| crystal | space group | system | method | theoretical VBM–CBM gap [eV] |
|---|---|---|---|---|
| monoclinic C$_{20}$H$_{12}$F$_{2}$N$_{4}$O$_{4}$ | C2/c | +1.5% equibiaxial strain in (100), other strain components zero | HSE06+D3(BJ) | 2.53 |
| tetragonal HfMo$_{3}$N$_{2}$ | P4mm | - | optB86b-vdW | 0.00 |